{"compound": "am-InGaZnO₄", "system": "O atom (bonded to 2 In, 1 Ga and 1 Zn; 3.17 Å from the defect) at an O vacancy holding one H (charge -1; as H on metal; the missing O was bonded to 2 In and 1 Zn; nearest metals In at 2.0 Å, In at 2.1 Å, Zn at 2.4 Å, Ga at 2.8 Å and Ga at 2.9 Å)", "method": "HSE06 on r²SCAN geometries", "remark": "such values missed their lab check; a learned potential made the glass; metals trap two of the electrons, and in HSE06 such forms are almost never as stable as charge +1", "quadrupole coupling C_Q of ¹⁷O [MHz]": -2.80}